the bcc Mo(110) / 4 atomic planes of hcp Re(0001) / bcc Mo(110) junction, listed from the bottom up, matched at 14:15:14 surface cells, strained by up to 0.9%, each crystal's close-packed rows turned from the last one's by 11° then 11° by PBEsol (remark: the same calculation in r2SCAN missed its lab check; an idealized interface) → adhesion energy between the rhenium layer and the upper molybdenum 5.08 J/m²
Ge•(Si₂Ge) dangling bond near the relaxed Si0.5Ge0.5(001)/SiO2 boundary, 0.9 Å into the Si0.5Ge0.5 from interface 1, total charge +1, reaction: Ge-H + H on an anion → bare Ge + H2 by r2SCAN + harmonic transition-state theory (remark: one path at one site in one model; the reactants have a lower arrangement; only H's modes are counted; no tunnelling; the same calculation in HSE06 missed its lab check) → forward H/D kinetic isotope effect at 125 °C 4.2, forward H/D kinetic isotope effect at 400 °C 2.5
reaction Al(C2H5)2* + TiCpCl3* → Al(C2H5)2Cl* + TiCpCl2* on Al-terminated γ-TiAl(110) by harmonic transition-state theory on RPBE//rev-vdW-DF2 (remark: may include the slab's own magnetism; the program warned about an electronic state; only an estimate, as no saddle converged; a reactant or product has no intact minimum) → common logarithm of the rate constant of the back reaction in s⁻¹ per site, at 300 °C and unit coverages 0.8
amorphous InGaZnO4 of low density (5.53 g/cm³), O atom (bonded to 1 Ga and 2 Zn; 3.46 Å from the defect) at an O vacancy (charge 0; the missing O was bonded to 1 In, 1 Ga and 2 Zn; nearest metals Ga at 1.6 Å, Zn at 1.8 Å, In at 2.2 Å, Zn at 2.6 Å and Ga at 3.5 Å) by r2SCAN (remark: not checked against measurements; a learned potential made the glass; with the core hole its sign may differ) → initial-state ΔBE(O 1s) vs. the O mean in the defect-free film -0.26 eV, ΔE_B(O 1s, initial state) with respect to the same site in the defect-free cell -0.14 eV
rocksalt TaC by r2SCAN+rVV10//rev-vdW-DF2 (remark: not checked against measurements) → ΔH_f -0.72 eV atom⁻¹ [lab value: formation enthalpy -144.1 kJ/mol, or -0.7467 eV/atom (298 K)]
bare W(110), reaction AlMe2(OiPr) → AlMe(OiPr)* + Me* (AlMe2(OiPr) = isopropoxodimethylaluminium) at a full inhibitor layer of acetic acid (bound by AcOH → C2H3O2* + ½ H2; 7.4 per nm²), 1.48 nm² cell, gas at 10 Pa by transition-state theory on rev-vdW-DF2//r2SCAN+rVV10 (remark: not checked against measurements; from a constrained structure, not a true saddle; the final products' energy is unknown; the inhibitors move aside, over an unknown barrier; with estimated vibrations) → log10 of the site-normalised net rate (s⁻¹) at 150 °C, parallel reactions not considered -70.5, log10 of the site-normalised net rate (s⁻¹) at 250 °C, parallel reactions not considered -57.5, log10 of the site-normalised net rate (s⁻¹) at 350 °C, parallel reactions not considered -48.7
zincblende GeSi, Cu_{Ge}, ordered approximant, net defect charge -1 e, e-ph scattering omitted by HSE06 (partly with r2SCAN force constants) + T-matrix and Boltzmann transport (remark: the same calculation in r2SCAN missed its lab check on dopants that give free carriers; rough, as it's largely extrapolated to long waves; rough, as its electronic state depends on the k-points; the real, disordered material conducts heat much less well; the force constants are rough) → lattice thermal conductivity (LTC) with 1 × 10^21 defects/cm^3 at T = 300 K 8.46 W m-1 K-1
a-InGaZnO (In:Ga:Zn = 1:2:1), O atom (bonded to 1 In, 1 Ga and 2 Zn; to 1 Ga and 2 Zn without the defect; 3.78 Å from the defect) at an O vacancy holding one H (charge -1; as H on metal; the missing O was bonded to 1 In, 2 Ga and 1 Zn; nearest metals Zn at 1.8 Å, In at 2.2 Å, Ga at 2.4 Å, Ga at 3.1 Å and Zn at 3.4 Å) by r2SCAN (remark: such values missed their lab check; a learned potential made the glass; it may ionize in a larger cell; metals trap two of the electrons, and in HSE06 such forms are almost never as stable as charge +1) → ¹⁷O quadrupole coupling constant (C_Q) 3.76 MHz, electric field gradient asymmetry parameter 0.81
amorphous In-Ga-Zn oxide (In:Ga:Zn = 4:2:3), O atom (bonded to 4 In; to 3 In without the defect; 3.28 Å from the defect) at an O vacancy (charge 0; the missing O was bonded to 3 In; nearest metals In at 1.6 Å, In at 2.0 Å, In at 2.2 Å, Ga at 3.0 Å and Zn at 3.2 Å) by r2SCAN (remark: not checked against measurements; a learned potential made the glass; with the core hole its sign may differ) → initial-state ΔBE(O 1s) vs. the O mean in the defect-free film -0.33 eV, ΔE_B(O 1s, initial state) with respect to the same site in the defect-free cell 0.26 eV
MoCl5* → MoCl4* + Cl* on Mo(110) precovered with 10.7 NH/nm², cell cross-section 1.12 nm^2 by harmonic transition-state theory on RPBE//rev-vdW-DF2 (remark: the barrier may be too high, as the path starts above the reactants' lowest state; the layer rearranges into a higher form than its reference, and a lower one may exist; may be too fast, as any rise to the separated fragments isn't counted) → log10 of the reactive sticking probability at 300 °C, assuming no blocking by the layer -17.0
SiH3N(CH3)2/NbSi2(10-12) (Si-terminated) by r2SCAN+rVV10//rev-vdW-DF2 (remark: the same calculation in rev-vdW-DF2 missed its lab check on binding energies; some starts fell apart, so it may be short-lived) → Gibbs free energy change on adsorption (harmonic) at 200 °C and 10 Pa -0.38 eV, Gibbs free energy change on adsorption (harmonic) at 300 °C and 10 Pa -0.08 eV, Gibbs free energy change on adsorption (harmonic) at 400 °C and 10 Pa 0.22 eV
Mg1 O1, Na_{Mg}, ground-state configuration in each charge state by DD-r2SCAN (remark: not checked against measurements) → relaxation volume of the defect with charge 0 6.0 Å^3
O vacancy with 2 N in place of 2 O beside it near the interface of amorphous HfO2 on amorphous InGaZn4O7, 0.6 angstroms inside the InGaZn4O7 (amorphous) from interface 1 by HSE06 (remark: one site in one model) → net spin moment of the cell at charge +4 2 μB, Hirshfeld spin on the main spin-bearing atom, N, q = +4 0.76 μB
a-InGaZnO (In:Ga:Zn = 4:1:1), In atom (bonded to 6 O at 2.12 to 2.46 Å), pristine, quenched model 2 by LAK on r2SCAN geometries (remark: such values missed their lab check, which had only other elements; a learned potential made the glass) → ¹¹⁵In quadrupolar coupling constant C_Q 278 MHz
gas-phase ligand exchange between MoO2Br2 and AlH3 to form MoH(O)2Br and AlH2Br by ωB97M-V//ωB97X-D3(BJ) → transmission coefficient κ (Eckart tunneling, highest TS, 100 °C) 1, transmission coefficient κ (Eckart tunneling, highest TS, 200 °C) 1, transmission coefficient κ (Eckart tunneling, highest TS, 300 °C) 1, transmission coefficient κ (Eckart tunneling, highest TS, 400 °C) 1
reaction [PdCl3(H2O)]⁻ + Cl⁻ ⇌ [PdCl4]²⁻ + H2O in aqueous solution by DLPNO-CCSD(T)/CBS//B3LYP-D4 plus ωB97M-V/SMD solvation with no outer waters (remark: the same calculation in ωB97M-V/SMD missed its lab check; the method's mean absolute error on like measurements is 9.5 log units) → log10 K_assoc at T = 25 °C 5.4